Calculated properties

We ran DFT (r2SCAN) on monoclinic LiTlCdO₃ in P2₁/m, no. 11 and found that its mean atoms-in-molecules (AIM) charge on Li is 0.91 e, its mean atoms-in-molecules (AIM) charge on Tl is 1.51 e, its mean atoms-in-molecules (AIM) charge on Cd is 1.24 e and its mean atoms-in-molecules (AIM) charge on O is -1.22 e.
When Zr4MnGa3 in Pmm2 is calculated with DFT (r2SCAN), the mean atoms-in-molecules (AIM) charge on Zr is 1.28 e, the mean atoms-in-molecules (AIM) charge on Mn is -0.98 e and the mean atoms-in-molecules (AIM) charge on Ga is -1.38 e.
We ran DFT (r2SCAN) on YRh4Zn3 in P4/mmm and found that its mean atoms-in-molecules (AIM) charge on Y is 1.61 e, its mean atoms-in-molecules (AIM) charge on Rh is -0.67 e and its mean atoms-in-molecules (AIM) charge on Zn is 0.35 e.
We ran DFT (r2SCAN) on tetragonal FePd₆Sn in P4/mmm, no. 123 and found that its mean atoms-in-molecules (AIM) charge on Fe is 0.86 e, its mean atoms-in-molecules (AIM) charge on Pd is -0.29 e and its mean atoms-in-molecules (AIM) charge on Sn is 0.87 e.
We ran DFT (r2SCAN) on rhombohedral LaMg₁₆Al₁₂ in R3m, no. 160 and found that its mean atoms-in-molecules (AIM) charge on La is 0.82 e, its mean atoms-in-molecules (AIM) charge on Mg is 1.34 e and its mean atoms-in-molecules (AIM) charge on Al is -1.86 e.
We ran r2SCAN+rVV10 on orthorhombic Rb₂EuCl₅ in Pnma, no. 62 and found that its mean atoms-in-molecules (AIM) charge on Rb is 0.86 e, its mean atoms-in-molecules (AIM) charge on Eu is 2.00 e and its mean atoms-in-molecules (AIM) charge on Cl is -0.75 e.
We ran r2SCAN+U on tetragonal Cs₂BaU₂O₇ in I4/mmm, no. 139 and found that its mean atoms-in-molecules (AIM) charge on Cs is 0.84 e, its mean atoms-in-molecules (AIM) charge on Ba is 1.60 e, its mean atoms-in-molecules (AIM) charge on U is 2.79 e and its mean atoms-in-molecules (AIM) charge on O is -1.27 e.
When cubic Rh₇Te in Fm-3m, no. 225 is calculated with DFT (r2SCAN), the mean atoms-in-molecules (AIM) charge on Rh is -0.08 e and the mean atoms-in-molecules (AIM) charge on Te is 0.57 e.